Simulation summary

- GaAs [F-43m], Pt migration by the interstitial mechanism, zinc-blende, charge 0: DFT (r2SCAN) migration barrier (in all three dimensions) 0.56 eV